Relaxed structures from a DFT study of interstitial O near the interface of SiO2 on Si0.75Ge0.25(001) strained to Si

They can include metastable forms and reference structures, such as a clean host or a free molecule. Learned potentials proposed many of the starting structures, and made any amorphous part.

A periodic cell (Ge40H12O139Si226), relaxed in HSE06:
417
Lattice="10.8886 10.8886 0 -10.8886 10.8886 0 0.5327 0.1803 30.2467" pbc="T T T"
O 2.894 8.06 0.063
O -8.064 8.191 0.178
O -2.607 2.682 0.276
O -2.577 13.611 0.273
Si 4.152 9.067 0.364
Si 1.689 7.058 0.585
Si -6.945 9.315 0.645
Si -6.463 15.001 0.628
Si 4.402 14.974 0.641
Si 1.67 17.98 0.61
Si -9.6 12.163 0.716
Si -1.48 3.749 0.842
Si -3.411 7.385 0.774
Si -1.701 9.116 0.76
Si 1.179 12.329 0.765
Si 7.218 12.411 0.785
Si -3.635 12.451 0.78
Si -3.388 18.245 0.784
Si -1.721 19.996 0.759
Si -1.489 14.702 0.866
O 3.63 10.45 0.987
Si 2.826 5.39 1.856
Si 5.617 8.124 1.937
Si 2.826 16.299 1.858
Si -2.559 5.523 1.98
Si -5.294 8.201 1.95
Si 0.145 8.214 1.96
Si -8.066 10.918 1.984
Si -2.576 16.418 2.011
Si 0.105 19.087 1.98
Si -2.584 10.85 2.108
Si 8.293 10.835 2.111
Si 2.692 11.184 2.106
Si -5.209 13.649 2.062
Si 5.672 13.651 2.078
Si 0.039 2.595 2.174
Si -0.043 13.574 2.255
Si 1.5 4.052 3.313
Si -6.679 6.778 3.263
Si 4.199 6.762 3.263
Si -6.68 12.291 3.329
Si 1.491 14.991 3.343
Si -3.89 4.155 3.4
Si -1.162 6.815 3.361
Si -9.415 9.548 3.354
Si 6.823 9.55 3.389
Si -4.027 9.551 3.41
Si 1.47 9.588 3.357
Si 4.185 12.403 3.43
Si -3.907 15.036 3.415
Si -1.196 17.713 3.394
Si 9.607 12.165 3.526
Si -1.31 12.177 3.558
Si 2.879 8.189 4.65
Si -8.015 8.171 4.665
Si -2.575 8.191 4.705
Si -8.02 13.64 4.719
Ge 5.538 16.346 4.749
Si -2.617 19.09 4.713
Si -2.581 2.76 4.783
Ge 0.15 5.412 4.75
Ge -5.376 10.915 4.786
Ge 5.493 10.926 4.782
Si -2.606 13.652 4.814
Si 2.847 13.726 4.795
Ge -5.367 16.337 4.758
Ge 0.133 16.328 4.782
Ge 0.121 21.708 4.842
Ge 0.117 10.84 4.858
Ge -3.935 6.848 6.143
Ge 1.539 6.84 6.12
Si -6.729 9.506 6.137
Si 4.155 9.513 6.14
Ge 1.534 17.737 6.149
Si -1.222 4.066 6.17
Si -1.28 9.486 6.196
Ge -9.376 12.279 6.158
Ge -3.979 12.298 6.199
Ge 1.506 12.3 6.179
Ge 6.922 12.302 6.176
Si -6.709 14.967 6.159
Si -1.232 14.959 6.185
Si 4.193 15.021 6.199
Ge -3.955 17.732 6.152
Si -1.291 20.375 6.189
Si -2.579 5.431 7.517
Si 2.867 5.454 7.542
Si -5.342 8.205 7.527
Si 0.115 8.158 7.527
Si 5.536 8.206 7.531
Si -8.043 10.87 7.534
Si 2.845 10.879 7.537
Si 8.289 10.894 7.549
Si -2.59 16.323 7.527
Si 0.102 19.056 7.535
Si 0.121 2.734 7.557
Si -2.599 10.889 7.554
Si 0.111 13.63 7.576
Si -5.359 13.653 7.562
Si 5.544 13.658 7.553
Si 2.868 16.368 7.577
Si 1.511 4.075 8.889
Si -1.239 6.798 8.874
Si 4.197 6.841 8.907
Si -3.973 9.538 8.897
Si 1.477 9.516 8.882
Si 6.914 9.541 8.893
Si -6.716 12.274 8.874
Si -1.263 12.269 8.922
Si 4.181 12.281 8.869
Si 9.63 12.271 8.913
Si -3.944 14.975 8.898
Si 1.512 14.968 8.901
Si 6.954 14.976 8.894
Si -1.245 17.689 8.881
Si 4.206 17.748 8.924
Si 1.474 20.407 8.885
Si -2.595 8.163 10.219
Si -2.6 19.056 10.221
Ge 0.115 5.414 10.267
Si 2.842 8.206 10.277
Ge -5.365 10.92 10.269
Ge 0.105 10.865 10.287
Ge 5.524 10.923 10.266
Si -8.015 13.632 10.272
Si -2.6 13.64 10.299
Si 2.878 13.632 10.273
Si 8.293 13.641 10.295
Ge -5.317 16.338 10.283
Ge 0.112 16.306 10.273
Ge 5.577 16.337 10.284
Si 2.842 19.103 10.286
Ge 0.105 21.759 10.286
Si -1.292 9.478 11.636
Si 9.596 9.482 11.635
Si -1.237 4.073 11.694
Ge -3.913 6.834 11.696
Ge 1.509 6.798 11.678
Ge 6.971 6.836 11.695
Si -6.73 9.582 11.679
Si 4.159 9.578 11.671
Ge -9.362 12.263 11.677
Ge -4.003 12.31 11.71
Ge 1.529 12.26 11.675
Ge 6.886 12.312 11.708
Si -6.671 14.963 11.68
Si -1.238 14.961 11.696
Si 4.221 14.963 11.682
Ge 1.51 17.687 11.682
Si 0.141 2.724 13.037
Si 0.043 8.116 13.009
Si -5.343 8.242 12.988
Si 5.544 8.245 12.987
Si -2.662 10.822 12.982
Si 8.226 10.825 12.98
Si 0.142 13.611 13.036
Si 0.042 19.007 13.007
Si -2.556 5.432 13.091
Si 2.913 5.431 13.062
Si -8.034 10.91 13.131
Si 2.855 10.906 13.129
Si -2.558 16.322 13.09
Si 2.913 16.317 13.065
Si -5.363 13.682 13.159
Si 5.526 13.682 13.163
Si -1.279 12.179 14.24
Si 9.607 12.182 14.239
Si 1.421 9.44 14.313
Si 1.421 20.329 14.312
Si 1.551 4.054 14.39
Si 4.26 6.893 14.36
Si -4.014 9.527 14.414
Si 6.873 9.531 14.412
Si 1.551 14.939 14.395
Si 4.261 17.779 14.361
Si -1.249 6.804 14.487
Si -6.714 12.314 14.549
Si -3.916 15.026 14.493
Si 6.974 15.026 14.495
Si -1.251 17.697 14.485
Si 4.17 12.314 14.554
Si 0.007 10.76 15.583
Si 10.899 10.767 15.578
Si 2.805 8.163 15.697
Si -2.517 13.537 15.682
Si 8.375 13.54 15.685
Si 2.805 19.05 15.694
Ge 0.203 5.411 15.794
Ge -5.122 5.75 15.834
Ge 5.772 5.758 15.83
Si -2.632 8.217 15.794
Si 8.259 8.226 15.792
Ge 0.2 16.302 15.79
Si 3.02 2.982 15.924
Ge -5.314 10.918 15.888
Ge 5.576 10.92 15.889
Si 3.007 13.861 15.943
O 1.073 0.904 16.285
O 1.061 11.779 16.311
Si -0.812 3.62 16.961
Si -0.818 14.514 16.955
Si 4.205 4.613 17.062
Si 1.809 6.575 17.103
Si -6.929 9.614 17.086
Si 3.962 9.617 17.087
Si -1.482 9.755 17.076
Si 9.409 9.767 17.073
Si -3.594 12.053 17.129
Si 7.293 12.059 17.131
Si 4.198 15.496 17.07
Si 1.807 17.465 17.102
Si 0.821 2.022 17.43
O 2.323 2.641 17.425
Si 0.797 12.906 17.444
O 2.304 13.521 17.442
Ge -3.955 7.181 17.499
Ge 6.936 7.188 17.495
O 3.022 5.609 17.629
O -2.524 10.909 17.625
O 8.366 10.917 17.624
O 3.017 16.498 17.631
H -7.861 10.541 17.783
H 3.029 10.544 17.783
H -1.254 3.999 18.315
O -5.872 14.871 18.321
H -1.259 14.896 18.307
O 5.012 14.877 18.334
O 1.092 7.217 18.413
O -0.903 8.962 18.389
O -4.09 12.911 18.423
O 6.794 12.916 18.424
O 1.092 18.114 18.41
O -0.903 19.86 18.386
Si -5.551 8.572 18.61
Si 5.337 8.573 18.611
O 0.361 1.238 18.763
O 0.295 12.135 18.773
O -3.352 4.481 19.145
Si -0.262 7.678 19.149
Si -4.576 14.302 19.086
Si 6.309 14.304 19.096
O -3.348 15.367 19.127
Si -0.261 18.577 19.146
O -1.302 6.424 19.182
O -1.299 17.321 19.179
Si -2.879 6.028 19.379
Si -2.875 16.914 19.366
O -4.964 9.865 19.452
O 5.933 9.863 19.452
O -6.122 7.541 19.759
O 4.757 7.547 19.76
Si 0.059 1.258 20.343
Si 0.021 12.142 20.36
O 0.154 8.153 20.636
O -5.057 14.007 20.583
O 5.828 14.005 20.591
O 0.156 19.061 20.629
O -1.565 12.083 20.736
O 9.352 12.068 20.66
O 0.668 2.63 20.908
Si -5.26 10.421 20.948
O 0.663 13.5 20.914
O -3.13 6.325 20.968
Si 5.66 10.413 20.954
O -10.161 10.803 20.967
O 0.689 10.787 20.959
O -6.249 11.691 21.003
O 4.666 11.678 21.028
O -3.131 17.198 20.955
O -7.636 13.879 21.235
O 3.252 13.84 21.257
Si -6.312 7.678 21.365
Si 4.583 7.678 21.369
Si -6.181 13.246 21.449
O 7.07 10.897 21.546
Si 4.719 13.234 21.467
Si 0.034 9.447 21.594
O -3.86 10.901 21.565
O 1.6 15.848 21.648
Si 0.07 20.351 21.598
O 1.596 4.991 21.66
O 3.061 7.282 21.731
O 3.064 18.133 21.715
Si 1.784 3.37 21.8
O -5.969 9.213 21.77
O 4.966 9.201 21.783
O -1.548 9.712 21.833
Si -2.305 11.14 21.838
Si 8.622 11.17 21.803
Si 1.781 14.23 21.809
O 9.387 9.748 21.871
O -5.34 6.704 22.198
O 5.545 6.677 22.181
Si -3.852 6.125 22.409
Si -3.855 16.988 22.392
Si 2.346 6.099 22.568
Si 2.36 16.949 22.555
O -3.899 4.571 22.873
O -3.9 15.434 22.859
O 0.762 9.175 22.999
O -5.68 13.422 22.978
O 5.229 13.426 22.991
O 0.824 20.048 22.983
O 8.776 11.945 23.202
O 1.536 2.838 23.301
O -2.159 11.818 23.287
O 1.516 13.705 23.309
O 3.492 16.108 23.348
O 3.487 5.273 23.36
O -3.151 6.974 23.596
O -3.147 17.831 23.576
O 1.371 6.734 23.679
O 1.395 17.588 23.67
Si -4.685 14.383 23.82
Si 6.218 14.396 23.83
H 1.974 3.262 24.042
H 1.957 14.114 24.056
Si 0.671 8.094 24.19
Si 0.702 18.956 24.162
O -0.829 18.612 24.437
O -0.85 7.745 24.512
Si -2.801 12.087 24.733
Si 8.131 12.116 24.662
O -3.688 13.436 24.66
O 7.229 13.458 24.665
Si 3.948 5.149 24.892
Si -2.292 7.223 24.943
O -5.546 15.237 24.89
O 5.349 15.235 24.907
Si 3.932 15.994 24.887
Si -2.262 18.099 24.9
O 7.245 10.785 24.993
O -3.702 10.801 25.18
O 4.133 6.611 25.539
O 1.357 8.685 25.508
O 4.061 17.46 25.53
O 1.371 19.528 25.496
O 2.759 4.272 25.571
O 2.764 15.101 25.577
O -2.165 5.816 25.748
O -1.564 12.339 25.74
O 9.358 12.326 25.694
O -2.127 16.713 25.739
O 8.013 8.38 25.839
O -2.92 8.37 25.907
O -5.433 8.803 25.996
O 5.514 8.876 25.997
Si 6.974 9.597 26.071
H -8.026 10.584 26.119
H 2.856 10.638 26.075
Si -3.997 9.55 26.177
O 0.786 2.696 26.374
O 0.773 13.582 26.383
Si -6.341 7.625 26.657
Si 4.599 7.696 26.651
Si -8.73 9.42 26.669
Si 2.173 9.477 26.655
Si -0.71 2.227 26.831
Si 2.051 3.58 26.846
Si -0.722 13.132 26.858
Si 2.05 14.442 26.868
O -1.52 3.594 27.179
Si -1.916 5.169 27.209
O 3.278 8.423 27.242
O -1.515 14.508 27.204
Si -1.892 16.087 27.213
O -7.643 8.361 27.281
O 7.147 10.349 27.497
O -7.741 13.523 27.554
O 3.123 13.479 27.589
O -5.513 6.744 27.747
O -3.958 10.18 27.676
O 5.348 14.926 27.683
O -5.559 15.044 27.653
O 5.417 6.839 27.767
O 1.154 10 27.805
O 1.099 20.822 27.782
O 1.624 4.757 27.853
O -0.706 6.007 27.915
O 1.634 15.631 27.868
O -0.675 16.916 27.916
O -5.503 12.341 27.986
O -3.26 16.272 28.046
O -3.279 5.333 28.053
O -0.529 12.085 28.083
O 10.364 12.06 28.053
O 5.301 12.209 28.06
Si -6.297 13.722 28.245
Si 4.569 13.63 28.292
Si -4.841 16.343 28.327
Si 6.027 16.263 28.327
Si 6.246 11.025 28.657
Si -4.729 11.127 28.738
Si 0.558 5.503 28.799
Si 0.185 10.816 28.81
Si 11.034 10.769 28.784
Si 0.587 16.417 28.808
O 5.404 9.765 29.242
O -0.901 9.785 29.443
O 9.932 9.764 29.43
O 1.35 6.695 29.544
O 1.4 17.616 29.523
H -3.166 7.315 29.59
O -5.783 10.209 29.557
H -3.145 18.175 29.602
O -3.666 11.829 29.723
O -0.026 4.431 29.844
O 7.178 11.757 29.75
O -6.465 14.03 29.826
O 4.399 13.979 29.864
O -0.006 15.39 29.893
O 5.766 16.211 29.931
O -5.099 16.255 29.933
H 2.389 2.416 30.016
O -9.909 11.261 30.071
O 1.004 11.35 30.091
H 2.264 13.502 30.085
